Simulation summary

## Ba₂CaC₆O₆N₆ (#148), calculated at 600 K
r²SCAN results
median free path (heat carriers): 11 nm
median speed (heat carriers): 2.5 km/s
median lifetime (heat carriers): 2.7 ps

## Ga2GeTe (I-42d), holes
r2SCAN + spin-orbit coupling results
remark: The undoped crystal's own electrons and holes change the coefficient by 10 μV/K or more up to 10¹⁸ per cm³ at 900 K, and the second set's often at heavier doping and lower temperature too. Those values hang on the gap, and on giving electrons and holes the same relaxation time. r2SCAN usually makes a gap too narrow. HSE06 gives these bands a gap of 1.00 eV
highest power factor over relaxation time (300 K): 6.7 ×10¹⁰ W/(m K² s)
highest power factor over relaxation time (600 K): 24 ×10¹⁰ W/(m K² s)
highest power factor over relaxation time (900 K): 49 ×10¹⁰ W/(m K² s)

## Ruddlesden-Popper Ba2SnO4 (I4/mmm), electrons
HSE06 + spin-orbit coupling results
Seebeck coefficient at 600 K (doping 1e+18 per cm³): -459 μV/K
Seebeck coefficient at 600 K (doping 1e+19 per cm³): -265 μV/K
Seebeck coefficient at 600 K (doping 1e+20 per cm³): -101 μV/K

## Mn₂ZrGe₄O₁₂ (#125)
r2SCAN+U results
highest phonon frequency: 884 cm-1
highest longitudinal phonon frequency at gamma: 851 cm-1
mean phonon frequency: 395 cm-1
Debye temperature of the mean phonon frequency: 757 K
widest phonon gap: 123 cm-1
zero point energy: 73.4 meV/atom